Formula & Symmetry & Case & Functional & Remark & Result & experiment \\
\hline
Heusler YCu$_{2}$In & - & - & PET-OMAD-S (machine-learned potential) & - & longitudinal wave velocity of the polycrystalline aggregate 4.211 km/s; transverse acoustic velocity v$_{T}$ in polycrystalline form 2.162 km/s; Debye temperature from elastic wave velocities 277.9 K & - \\
Cd2Zn3Se3Te2 & R3m & -0.5% biaxial strain in the (11-20) plane & HISS+SOC & - & calculated bandgap energy 0.97 eV & - \\
V3S2 & I4/mmm & on the lattice of Ta3S2 & r2SCAN+rVV10 & - & mean nearest-neighbour distance 2.432 Å; average V-site bond length (first coordination sphere) 2.655 Å & - \\
2H-tungsten(IV) selenide & P6$_{3}$/mmc & +2.25% biaxial strain in (0001), no Poisson relaxation & rev-vdW-DF2 & - & calculated direct band gap 1.273 eV & unstrained WSe2 (2H, P63/mmc): smallest direct gap = 1.78 eV (single crystal, 117 K, A exciton series limit, n = 2 to 5, thickness above 200 nm, exciton absorption series) \\
Ti4GaSn & P-6m2 & -4.5% biaxial strain in the (11-20) plane & mBEEF & - & density of electronic states g(E) within roughly 0.2 eV on either side of the Fermi level 0.856 states/eV per atom; strain energy per atom 71.71 meV/atom; average in-plane normal stress (+ tensile, − compressive) -14.63 GPa & - \\
orthorhombic ScAu$_{4}$In & Cmmm & - & r²SCAN & - & E$_{f}$ -0.54 eV atom⁻¹ & - \\
rhombohedral SrAgZnGa & R3m & - & WC & without LO-TO splitting & top zone-centre optical mode 200 cm-1 & - \\
cubic boron monoarsenide & F-43m & [001] axis strained uniaxially by -2% & GW (G0W0 from PBEsol) & - & calculated bandgap energy 1.43 eV & unstrained BAs (zincblende, F-43m): band gap = 1.82 eV \\
Li2GaBS4 & I-4 & on the lattice of Li2ScBS4 & PBEsol & - & lowest q = 0 optical phonon frequency ν$_{opt}$ (minus sign if imaginary) 127.6 cm-1; average electronic part of the relative permittivity 5.262; polarization-averaged long-wavelength refractive index 2.294; Δn (n$_{e}$ − n$_{o}$) 0.131 & - \\
1T-chromium ditelluride & - & - & LDA & - & density of electronic states g(E) within roughly 0.2 eV on either side of the Fermi level 0.500 states/eV per atom; avg. Fermi velocity v$_{F}$ 5.123 10⁵ m/s; degree of spin polarisation around E$_{F}$ 56.84 %; largest atomic spin magnetic moment 2.325 μ_B & - \\
CsCuS & Cmcm & - & PBEsol & doubtful & m$_{h}$* (harmonic average over directions) 1.607 m0 & - \\
rhombohedral Cd$_{3}$Hg$_{2}$Se$_{2}$Te$_{3}$ & R3m & - & HISS & - & calculated direct band gap 0.787 eV; m$_{h}$* (harmonic average over directions) 0.174 m0 & - \\